Calculated properties

According to DFT (r2SCAN), cerium-doped tetragonal-phase HfO2 (P42/nmc), doping level 12.5% of cation sites (clamped to the polar phase's (111) plane at +2% biaxial strain, in its own lowest orientation, one quasi-random Hf28Ce4O64 cell) (remark: the same calculation in r2SCAN+rVV10 missed its lab check; the tetragonal cell is distorted, and is tetragonal only on average) has an energy referenced to the polar Pca21 film of 27.3 meV per formula unit.